{"compound": "C4H20MnN4O18V6", "space_group": "P-1", "method": "r²SCAN+U+rVV10", "depth of the other spin channel's band edge below the valence band maximum [eV]": 1.20, "opposite-spin conduction band edge above the CBM [eV]": 0.06}
{"compound": "CoTa8Se8", "space_group": "Pnma", "method": "DFT (r2SCAN)", "Fermi-level DOS including spin-orbit effects [per eV per atom]": 0.36}
{"compound": "Zn4Mg2La", "space_group": "I4/mmm", "method": "DFT (r2SCAN)", "ε2^inter(3 eV)": 11, "ε2^inter(5 eV)": 4.1}
{"compound": "GaSc2F9", "space_group": "P-3m1", "method": "DFT (r2SCAN)", "elastic tensor component C11 [GPa]": 170, "elastic tensor component C12 [GPa]": 58.6, "elastic tensor component C13 [GPa]": 91.4, "elastic tensor component C33 [GPa]": 138, "elastic tensor component C44 [GPa]": 88.9, "elastic tensor component C14 [GPa]": -46.5}
{"compound": "Sr3Ce2PaN6", "space_group": "C2/m", "method": "DFT (r2SCAN)", "⟨q_Bader⟩(Sr) [e]": 1.43, "⟨q_Bader⟩(Ce) [e]": 1.93, "⟨q_Bader⟩(Pa) [e]": 2.47, "⟨q_Bader⟩(N) [e]": -1.77}
{"compound": "Y5Si2Sb2", "space_group": "Cmce", "method": "r²SCAN+rVV10", "ρλ figure of merit along the worst transport axis [×10⁻¹⁶ Ω m²]": 46.5}
{"compound": "HgSr2I4", "space_group": "R-3m", "method": "r²SCAN + SOC", "valence-band spin splitting [meV]": 0.00, "k-linear spin-splitting coefficient of the valence band [eV Å]": 0.00, "spin splitting of the conduction band [meV]": 0.00, "spin-splitting parameter α of the conduction band [eV Å]": 0.00}
{"compound": "SnPd5Sb", "space_group": "P4/mmm", "method": "DFT (r2SCAN)", "bulk modulus [GPa]": 150}
{"compound": "RhZnF7", "space_group": "Imma", "method": "DFT (r2SCAN)", "bulk modulus [GPa]": 20}
{"compound": "Mn3Ti", "space_group": "Cm", "method": "DFT (r2SCAN)", "ρλ figure of merit along the worst transport axis [×10⁻¹⁶ Ω m²]": 69.6}
{"compound": "WH2Br6", "space_group": "C2/c", "method": "r²SCAN+U+rVV10", "hole mass parallel to the c-axis [m_0]": 1.1}
{"compound": "AlGaCu", "space_group": "P42/mmc", "method": "DFT (r2SCAN)", "number of electrons in occupied 3d states per Cu atom": 9.7, "copper 3d band centre (filled states only, Fermi level at zero) [eV]": -4.21, "number of electrons in occupied 4s states per Ga atom": 1.1, "gallium 4s band centre (filled states only, Fermi level at zero) [eV]": -6.65, "number of electrons in occupied 4p states per Ga atom": 2.3, "gallium 4p band centre (filled states only, Fermi level at zero) [eV]": -3.67}